Calculated properties

[LC-ωPBE-D3(BJ)/SMD//B3LYP-D4] breaking of the Ge-Si bond in a cluster model of SiGe, Ge(SiH3)2(OH)-SiH3, on reaction with NH2O⁻ in the aqueous phase, extra explicit waters: 3, etchant: 1 M, mechanism: associative (remark: this method missed its lab check; ωB97M-V's barriers for Ge and SiGe are far above those from measured etch rates): Δ‡G at 25 °C (greatest increase from the reactants or any preceding local minimum) = 103.7 kJ mol⁻¹, log10 of the pseudo-first-order Eyring rate constant per bond in s⁻¹ at 25 °C and 1 mol/L etchant = -5.4
[ωB97M-V/C-PCM//B3LYP-D4] aqueous cleavage of the Si-O bond of Si(C6H5)(OH)2-OSiH3 (a cluster model of a low-k film or a silane's monolayer) by F⁻, extra explicit waters: 3, etchant: 1 M, mechanism: associative (remark: this method missed its lab check): Δ‡G at 25 °C (greatest increase from the reactants or any preceding local minimum) = 55.3 kJ mol⁻¹, log10 of the pseudo-first-order Eyring rate constant per bond in s⁻¹ at 25 °C and 1 mol/L etchant = 3.1
[LC-ωPBE-D3(BJ)/SMD//B3LYP-D4] aqueous oxidation of the Si-Ge bond of Si(OH)-Ge at a corner of a ten-atom cage cut from silicon and capped with H, as on a (111) face, with Si elsewhere (a cluster model of SiGe) by HO2⁻, stepwise oxidation mechanism, 3 additional explicit waters, etchant concentration 1 mol/L (remark: this method missed its lab check; ωB97M-V's barriers for Ge and SiGe are far above those from measured etch rates): Δ‡G at 25 °C (greatest increase from the reactants or any preceding local minimum) = 64.6 kJ mol⁻¹, log10 of the pseudo-first-order Eyring rate constant per bond in s⁻¹ at 25 °C and 1 mol/L etchant = 1.5
[LC-ωPBE-D3(BJ)/SMD//B3LYP-D4] aqueous HF + HCl etch step that breaks the Si-O bond of the SiO2 model cluster Si(OSiH3)2(OH)-OH, with 3 extra water molecules treated explicitly, 1 mol L⁻¹ preassembled etchant, via an associative pathway (remark: this method missed its lab check): Δ‡G at 25 °C (greatest increase from the reactants or any preceding local minimum) = 63.1 kJ mol⁻¹, log10 k (Eyring, per bond, k in s⁻¹, 25 °C, 1 M preassociated etchant) = 1.7
[PBE0-D3(BJ)/SMD//B3LYP-D4] Ge–Si bond oxidation in Ge(SiH3)(OH)2-SiH3 (SiGe model cluster) by aqueous HO2⁻, stepwise oxidation mechanism, 2 additional explicit waters, etchant concentration 1 mol/L (remark: this method missed its lab check; ωB97M-V's barriers for Ge and SiGe are far above those from measured etch rates): activation free energy at 25 °C (largest rise from the reactants or any earlier minimum, on or off the pathway) = 45.0 kJ mol⁻¹, log10 of the pseudo-first-order Eyring rate constant per bond in s⁻¹ at 25 °C and 1 mol/L etchant = 4.9
[ωB97M-V/SMD//B3LYP-D4] the aqueous cleavage of the Ge-Ge bond of GeH2(OH)-GeH3 (a cluster model of germanium) by acid hydrolysis with H3O⁺, 3 further explicit waters, etchant at 1 mol/L, direct path with no adduct (remark: this method missed its lab check; probably too high, as the hydronium must stay beside the bond; ωB97M-V's barriers for Ge and SiGe are far above those from measured etch rates): Δ‡G at 25 °C (greatest increase from the reactants or any preceding local minimum) = 180.8 kJ mol⁻¹, log10 of the pseudo-first-order Eyring rate constant per bond in s⁻¹ at 25 °C and 1 mol/L etchant = -18.9, Eyring log(k2/M⁻¹ s⁻¹) per bond at 25 °C and infinite dilution = -18.9
[ωB97M-V/SMD//B3LYP-D4] breaking of the Si-O bond in a cluster model of SiO2, SiF3-OSi(OH)3, on reaction with OH⁻ in the aqueous phase, no extra explicit H2O, [etchant] = 1 M, associative mechanism (remark: this method missed its lab check; with so few waters the barrier may be far off): Δ‡G at 25 °C (greatest increase from the reactants or any preceding local minimum) = 86.7 kJ mol⁻¹, log10 of the pseudo-first-order Eyring rate constant per bond in s⁻¹ at 25 °C and 1 mol/L etchant = -2.4
[ωB97M-V/C-PCM//B3LYP-D4] aqueous oxidation of the SiF-Si back bond at a corner site of an H-capped Si10 cluster modelling silicon (111), by H2O2 with NH3, 3 extra waters included explicitly, relative to the preassociated etchant at 1 M, multistep oxidation path (remark: this method missed its lab check): Δ‡G at 25 °C (greatest increase from the reactants or any preceding local minimum) = 49.7 kJ mol⁻¹, log10 k (Eyring, per bond, k in s⁻¹, 25 °C, 1 M preassociated etchant) = 4.1
[PBE0-D3(BJ)/SMD//B3LYP-D4] Mo–O bond cleavage in MoO2(OH)-OMoO2OH (a cluster model of MoO3) by HBr in aqueous solution, 3 more waters included explicitly, 1 mol dm⁻³ etchant with its components already associated, metal first takes up the new ligand (remark: this method missed its lab check; the vibrations don't confirm a saddle; the metal has fewer neighbors than in many solids, so may react far more easily than its film; the metal may hold too few waters; ωB97M-V's barriers on metals are below measured ones; forms with a further bridge, which can be much lower, were left out): Δ‡G at 25 °C (greatest increase from the reactants or any preceding local minimum) = 55.9 kJ mol⁻¹, log10 k (Eyring, per bond, k in s⁻¹, 25 °C, 1 M preassociated etchant) = 3.0
[LC-ωPBE-D3(BJ)/SMD//B3LYP-D4] aqueous-phase Si–Ge bond scission by HF + H3O⁺ in the SiGe model cluster SiH(GeH3)(OH)-GeH3, with 3 extra water molecules treated explicitly, 1 mol L⁻¹ preassembled etchant, via an associative pathway (remark: this method missed its lab check; ωB97M-V's barriers for Ge and SiGe are far above those from measured etch rates): Δ‡G at 25 °C (greatest increase from the reactants or any preceding local minimum) = 110.3 kJ mol⁻¹, log10 k (Eyring, per bond, k in s⁻¹, 25 °C, 1 M preassociated etchant) = -6.5
[PBE0-D3(BJ)/SMD//B3LYP-D4] Al–N bond cleavage in Al(OH)2(H2O)-NHAl(OH)2(H2O) (a cluster model of AlN) by HBr in aqueous solution, 3 more waters included explicitly, 1 mol dm⁻³ etchant with its components already associated, metal first takes up the new ligand (remark: this method missed its lab check; the metal has fewer neighbors than in many solids, so may react far more easily than its film; the metal may hold too few waters; ωB97M-V's barriers on metals are below measured ones; forms with a further bridge, which can be much lower, were left out): Δ‡G at 25 °C (greatest increase from the reactants or any preceding local minimum) = 75.7 kJ mol⁻¹, log10 k (Eyring, per bond, k in s⁻¹, 25 °C, 1 M preassociated etchant) = -0.5
[PBE0-D3(BJ)/SMD//B3LYP-D4] In–Sb bond cleavage in In(OH)2(H2O)-SbH2 (a cluster model of InSb) by HBr in aqueous solution, 3 more waters included explicitly, 1 mol dm⁻³ etchant with its components already associated, metal first takes up the new ligand (remark: this method missed its lab check; the metal has fewer neighbors than in many solids, so may react far more easily than its film; the metal may hold too few waters; ωB97M-V's barriers on metals are below measured ones): Δ‡G at 25 °C (greatest increase from the reactants or any preceding local minimum) = 128.4 kJ mol⁻¹, log10 k (Eyring, per bond, k in s⁻¹, 25 °C, 1 M preassociated etchant) = -9.7
[LC-ωPBE-D3(BJ)/SMD//B3LYP-D4] the aqueous cleavage of the Si-N bond of Si(NH2)3-NH2 (a cluster model of silicon nitride) by water, 2 further explicit waters, in pure water, associative path (remark: this method missed its lab check; ωB97M-V's Si-N barriers are far below those from measured etch rates): Δ‡G at 25 °C (greatest increase from the reactants or any preceding local minimum) = 79.9 kJ mol⁻¹, log₁₀(k_TST/s⁻¹) per bond (pure H₂O, 25 °C) = -1.2
[ωB97M-V/SMD//B3LYP-D4] rupture of the Si–N linkage upon OH⁻ attack on Si(OH)3–NHSiH3 (a molecular model of silicon nitride) in aqueous media, extra explicit waters: 4, etchant: 1 M, mechanism: associative (remark: this method missed its lab check; ωB97M-V's Si-N barriers are far below those from measured etch rates): Δ‡G at 25 °C (greatest increase from the reactants or any preceding local minimum) = 61.5 kJ mol⁻¹, log10 of the pseudo-first-order Eyring rate constant per bond in s⁻¹ at 25 °C and 1 mol/L etchant = 2.0, Eyring log(k2/M⁻¹ s⁻¹) per bond at 25 °C and infinite dilution = 5.3
[DLPNO-CCSD(T)/CBS//B3LYP-D4 plus ωB97M-V/SMD solvation] the aqueous cleavage of the Si-Si bond of SiH(SiH3)2-SiH3 (a cluster model of silicon) by F⁻, 1 further explicit water, etchant at 1 mol/L, associative path (remark: this method missed its lab check; with so few waters the barrier may be far off): Δ‡G at 25 °C (greatest increase from the reactants or any preceding local minimum) = 83.9 kJ mol⁻¹, log10 of the pseudo-first-order Eyring rate constant per bond in s⁻¹ at 25 °C and 1 mol/L etchant = -1.9
[LC-ωPBE-D3(BJ)/SMD//B3LYP-D4] Si–O bond cleavage in the low-k organosilicate cluster model Si(CH3)(OH)2–OSi(OH)3 by HF with HCl in aqueous solution, associative mechanism, not the lowest pathway located, 3 additional explicit waters, preformed etchant complex at 1 mol/L (remark: this method missed its lab check): Δ‡G at 25 °C (greatest increase from the reactants or any preceding local minimum) = 58.0 kJ mol⁻¹
[PBE0-D3(BJ)/SMD//B3LYP-D4] the aqueous cleavage of the Si-Si bond of SiH3-SiH3 (a cluster model of silicon) by HF, 4 further explicit waters, etchant at 1 mol/L, associative path (remark: this method missed its lab check; a structure keeps a stray imaginary mode): Δ‡G at 25 °C (greatest increase from the reactants or any preceding local minimum) = 104.4 kJ mol⁻¹, log10 of the pseudo-first-order Eyring rate constant per bond in s⁻¹ at 25 °C and 1 mol/L etchant = -5.5
[LC-ωPBE-D3(BJ)/SMD//B3LYP-D4] acid hydrolysis of the Ge–Si bond in the SiGe cluster model Ge(SiH3)2(OH)-SiH3 by aqueous H3O⁺, microsolvated by 3 additional H2O, c(etchant) = 1 mol/L, direct path without an adduct (remark: this method missed its lab check; probably too high, as the hydronium must stay beside the bond; ωB97M-V's barriers for Ge and SiGe are far above those from measured etch rates): Δ‡G at 25 °C (greatest increase from the reactants or any preceding local minimum) = 191.1 kJ mol⁻¹, log10 of the pseudo-first-order Eyring rate constant per bond in s⁻¹ at 25 °C and 1 mol/L etchant = -20.7
[r2SCAN-D4/SMD//B3LYP-D4] the aqueous cleavage of the Si-Ge bond of Si(OH)3-Ge(GeH3)3 (a cluster model of SiGe) by F⁻, 3 further explicit waters, etchant at 1 mol/L, associative path (remark: this method missed its lab check; ωB97M-V's barriers for Ge and SiGe are far above those from measured etch rates): Δ‡G at 25 °C (greatest increase from the reactants or any preceding local minimum) = 38.3 kJ mol⁻¹, log10 of the pseudo-first-order Eyring rate constant per bond in s⁻¹ at 25 °C and 1 mol/L etchant = 6.1
[LC-ωPBE-D3(BJ)/SMD//B3LYP-D4] rupture of the Ge–O linkage of Ge(OH)3-OH by HF acting together with H3O⁺ in water, associative mechanism, not the lowest pathway located, 3 additional explicit waters, preformed etchant complex at 1 mol/L (remark: this method missed its lab check): Δ‡G at 25 °C (greatest increase from the reactants or any preceding local minimum) = 41.1 kJ mol⁻¹
[PBE0-D3(BJ)/SMD//B3LYP-D4] splitting of Si(CH3)(OH)2–OSiH3 (a cluster mimicking low-k organosilica) at the Si–O bond by OH⁻ under aqueous conditions, extra explicit waters: 6, etchant: 1 M, mechanism: associative (remark: this method missed its lab check): Δ‡G at 25 °C (greatest increase from the reactants or any preceding local minimum) = 67.2 kJ mol⁻¹, log10 of the pseudo-first-order Eyring rate constant per bond in s⁻¹ at 25 °C and 1 mol/L etchant = 1.0
[ωB97M-V/SMD//B3LYP-D4] the aqueous cleavage of the Zr-N bond of ZrF3-NHZr(OH)3 (a cluster model of the oxidised surface of a nitride of Zr) by HF with H3O⁺, 3 further explicit waters, etchant at 1 mol/L, its parts already together, a path on which the metal first binds the new group (remark: this method missed its lab check; the metal has fewer neighbors than in many solids, so may react far more easily than its film; the metal may hold too few waters; ωB97M-V's barriers on metals are below measured ones; forms with a further bridge, which can be much lower, were left out): Δ‡G at 25 °C (greatest increase from the reactants or any preceding local minimum) = 46.4 kJ mol⁻¹, log10 k (Eyring, per bond, k in s⁻¹, 25 °C, 1 M preassociated etchant) = 4.7
[ωB97M-V/C-PCM//B3LYP-D4] Hf–O bond cleavage in Hf(OH)F2-OHf(OH)3 (a cluster model of HfO2) by HF in aqueous solution, plus 3 explicit H2O, etchant conc. 1 M, route beginning with attachment of the incoming group to the metal (remark: this method missed its lab check; the metal has fewer neighbors than in many solids, so may react far more easily than its film; the metal may hold too few waters; ωB97M-V's barriers on metals are below measured ones; forms with a further bridge, which can be much lower, were left out): Δ‡G at 25 °C (greatest increase from the reactants or any preceding local minimum) = 73.9 kJ mol⁻¹, log10 of the pseudo-first-order Eyring rate constant per bond in s⁻¹ at 25 °C and 1 mol/L etchant = -0.1
[ωB97M-V/SMD//B3LYP-D4] Si–O bond cleavage in SiF3-OTi(OH)3 (titanium silicate cluster model) by HF2⁻ in aqueous solution, extra explicit waters: 3, etchant: 1 M, mechanism: associative, path: alternative to the lowest found (remark: this method missed its lab check; the metal has fewer neighbors than in many solids, so may react far more easily than its film; the metal may hold too few waters; forms with a further bridge, which can be much lower, were left out): Δ‡G at 25 °C (greatest increase from the reactants or any preceding local minimum) = 65.1 kJ mol⁻¹